## PdIr3Sm2Si4 (space group P-4m2, #115)
SevenNet-0 (machine-learned potential) results
remark: without LO-TO splitting
highest-frequency Γ mode without LO–TO splitting: 380 1/cm

## Sc2YSi4 (space group Immm, #71)
r²SCAN results
remark: without LO-TO splitting
highest-frequency Γ mode without LO–TO splitting: 459 1/cm

## TiCdTl2S4 (space group I-42m, #121)
GGA-PBEsol results
remark: without LO-TO splitting
highest-frequency Γ mode without LO–TO splitting: 405 1/cm

## Sn4HgPt3Ba2 (space group P-4m2, #115)
GGA-PBEsol results
remark: without LO-TO splitting
highest-frequency Γ mode without LO–TO splitting: 176 1/cm

## La2AsBi (space group P4/mmm)
MACE-MPA-0 (machine-learned potential) results
remark: without LO-TO splitting
highest-frequency Γ mode without LO–TO splitting: 137 1/cm

## CdCa2O2I2 (space group C2/m, #12)
GGA-PBEsol results
remark: without LO-TO splitting
highest-frequency Γ mode without LO–TO splitting: 510 1/cm

## Sn2Zn3Te2O3 (space group P1)
GGA-PBEsol results
remark: without LO-TO splitting
highest-frequency Γ mode without LO–TO splitting: 555 1/cm

## NiPt2W3 (space group P4/mmm, #123)
HSE results
remark: without LO-TO splitting
highest-frequency Γ mode without LO–TO splitting: 224 1/cm